Computed values

1. orthorhombic NiBi (Ibam, #72): r2SCAN+rVV10 (remark: the magnetic order is undecided) magnetic moment per atom 0.00 μB per atom
2. LiScSn (P63/mmc): GGA-PBE magnetic moment per atom 0.00 μB per atom
3. CsTaCl6 (P63mc): r2SCAN meta-GGA magnetic moment per atom 0.00 μB per atom
4. monoclinic NiNb4C2S4 (P2/m, #10): r2SCAN meta-GGA magnetic moment per atom 0.00 μB per atom
5. hexagonal AuBi2I (P6_3/mmc, #194): r2SCAN meta-GGA magnetic moment per atom 0.00 μB per atom
6. Mn3O5 (C2/m): r2SCAN+U (remark: the magnetic order is undecided) magnetic moment per atom 1.38 μB per atom
7. rhombohedral LiLuTeSe (R3m, #160): HSE06 hybrid DFT magnetic moment per atom 0.00 μB per atom
8. LuBr3 (P63/mmc): r2SCAN+D4 magnetic moment per atom 0.00 μB per atom
9. rhombohedral K2As (R-3m, #166): HSE06 hybrid DFT magnetic moment per atom 0.00 μB per atom
10. orthorhombic YRhSn (Pnma, #62): r2SCAN meta-GGA magnetic moment per atom 0.00 μB per atom
11. CaVSiO5 (Cc): r2SCAN meta-GGA magnetic moment per atom 0.00 μB per atom
12. tetragonal Co5H (I4/m, #87): r2SCAN meta-GGA magnetic moment per atom 1.51 μB per atom
13. perovskite CsCdF3: r2SCAN0 magnetic moment per atom 0.00 μB per atom
14. tetragonal YCo2As2 (I4/mmm, #139): r2SCAN meta-GGA magnetic moment per atom 0.34 μB per atom
15. NaCl-type CsH: GGA-PBE magnetic moment per atom 0.00 μB per atom
16. triclinic Li2Si2O5 (P1, #1): r2SCAN meta-GGA magnetic moment per atom 0.00 μB per atom
17. rhombohedral K4Pt3O8 (R-3m, #166): r2SCAN meta-GGA magnetic moment per atom 0.00 μB per atom
18. cubic AgPb3 (Pm-3m, #221): r2SCAN meta-GGA magnetic moment per atom 0.00 μB per atom
19. Y3Ni2Ge3Si (Amm2): r2SCAN meta-GGA magnetic moment per atom 0.00 μB per atom
20. chalcopyrite AgAlS2 (I-42d, #122): HSE06 hybrid DFT magnetic moment per atom 0.00 μB per atom
21. orthorhombic PuNb2O6 (Pmc2_1, #26): r2SCAN meta-GGA magnetic moment per atom 0.00 μB per atom
22. triclinic Mn2FeO6 (P1, #1): r2SCAN+U magnetic moment per atom 0.11 μB per atom
23. rhombohedral NH4MnAs3S6 (R3, #146): r2SCAN meta-GGA magnetic moment per atom 0.00 μB per atom
24. tetragonal LiMgVO4 (I-4, #82): r2SCAN meta-GGA magnetic moment per atom 0.00 μB per atom